Mg2SSe (R3m), Sb substituting for Mg (next to 3 S and 1 Se), sublattice concentration 1/14 by r2SCAN -> ΔE_sub 4.30 eV
HfPtSe2Te2 (Pm) by PBE+D3(BJ) -> volume per atom 24.4 Å³ per atom